DFT results

| Compound | Space group | System | Functional | Result |
|---|---|---|---|---|
| TlIn3F6 | P4/mmm | - | G0W0 from r2SCAN | band narrowing at EF from r2SCAN to G0W0 -7 %; r2SCAN+G0W0 occupied QP bandwidth 1.20 eV; quasiparticle renormalization factor Z at EF from G₀W₀ on top of r²SCAN 0.62 |
| Y4TeSe3 | I4/mmm | - | r2SCAN+rVV10 | average volume per atom 25.1 Å3/atom |
| HgCaSi | F-43m | temperature: 300, mass of: Hg, mass: 112.4 | Boltzmann equation in PET-MAD, on a structure that the potential relaxed and DFT didn't, with Hg's mass set to 112.4 | MLIP-BTE average phonon linewidth normalized by frequency at room temperature with mass substitution on one element 9.48 % |
| Ni3CuGe6 | I4/mmm | - | DFT-r2SCAN | modulus of elasticity in shear 41 GPa; Young's modulus of elasticity 110 GPa |
| RuC | F-43m | - | DFT-PBEsol | average volume per atom 11.4 Å3/atom |
| ordered Ba0.25Sr0.75MnO3 | R-3m | - | r2SCAN+U | average volume per atom 11.2 Å3/atom |
| IrCa3O6 | R-3 | - | an independent-particle absorption spectrum (r2SCAN, shifted to HSE06's gap) | calculated absorption onset offset E_onset − Eg 0.06 eV; Δn(589 nm) 0.155; n(589 nm) 2.51 |
| AgLiSe | P4/mmm | - | r2SCAN+D4 | volumetric mass density 5.51 g/cm³ |
| Sc6O5N | C2/m | spin-orbit: if heavy | anisotropic Eliashberg theory in r2SCAN | anisotropic Eliashberg Tc with the r2SCAN functional (incl. SOC correction, if any) 3.5 K |
| In2S3 | Fddd | - | DFT-r2SCAN | net magnetization 0.00 μB/atom |
| InHgTl2O4 | P4/mmm | - | DFT-r2SCAN | transparency bandwidth above the lowest plasmon energy 0.63 eV; energy width of the hyperbolic regime 0.00 eV; metric chroma (C*) 48; lightness index L* 40; a* (redness/greenness) 47; CIE 1976 colour parameter b* -9 |
| AlYLa2Te6 | Cmc21 | - | r2SCAN+rVV10 | volumetric mass density 5.53 g/cm³; signed distance to the hull of all other phases (positive above) 40 meV atom⁻¹; cohesive energy 4.59 eV per atom |
| CuBe2AlO4 | P-3m1 | - | DFT-r2SCAN | average volume per atom 8.3 Å3/atom |
| HgBa2Te3 | Pnma | temperature: 900, bands: hse06, carriers: holes, doping: 19 | AMSET without the carriers' screening of phonons (r2SCAN's bands fitted to HSE06's, with spin-orbit coupling) | AMSET-predicted Seebeck coefficient α at nh = 10¹⁹ cm⁻³ and T = 900 K 443 μV K⁻¹; (S²σ)_max for hole doping (AMSET, T = 900 K) 2.3 μW/(cm K²); maximum p-type power factor along the best axis at 900 K from AMSET 4.2 μW/(cm K²); AMSET p-type PF_best/PF_worst at 900 K and the optimal doping for the best axis 3.7; maximum p-type thermoelectric figure of merit at 900 K (assumed κL) 0.19 |
| Si2OS3 | P2/c | - | r2SCAN+rVV10 | volumetric mass density 2.07 g/cm³; signed distance to the hull of all other phases (positive above) 62 meV atom⁻¹; cohesive energy 4.89 eV per atom |
| Suzuki-type MgLi6Br8 | Fm-3m | - | DFT-r2SCAN | bulk elastic modulus 25 GPa |